Simulation summary

Within PBEsol on r2SCAN geometries, gold impurity atoms dissolved in hexagonal niobium disilicide in P6₂22 (chemical-potential range limited by precipitation of the pure elements or by vacancies forming spontaneously, without other compounds as competing phases) (remark: the same calculation in r2SCAN missed its lab check; this route is in doubt) is found to have an equilibrium activation energy of diffusion by Nb vacancies, from its most stable site (Nb-rich) of 11.26 eV and an equilibrium activation energy of diffusion by Nb vacancies, from its most stable site (Si-rich) of 6.68 eV.

Within optB86b-vdW on r2SCAN geometries, antimony impurity atoms dissolved in trigonal niobium subnitride in P3̄1m (chemical-potential range limited by precipitation of the pure elements or by vacancies forming spontaneously, without other compounds as competing phases) (remark: the same calculation in r2SCAN missed its lab check; this route is in doubt) is found to have an equilibrium activation energy of diffusion by Nb vacancies, from its most stable site (Nb-rich) of 5.65 eV and an equilibrium activation energy of diffusion by Nb vacancies, from its most stable site (N-rich) of 4.07 eV.

Within RPBE on r2SCAN geometries, iridium impurity atoms dissolved in tetragonal Nb₄N₃ in I4/mmm (chemical-potential range limited by precipitation of the pure elements or by vacancies forming spontaneously, without other compounds as competing phases) (remark: the same calculation in r2SCAN missed its lab check; this route is in doubt) is found to have an equilibrium activation energy of diffusion by Nb vacancies, from its most stable site (Nb-rich) of 4.28 eV and an equilibrium activation energy of diffusion by Nb vacancies, from its most stable site (N-rich) of 2.91 eV.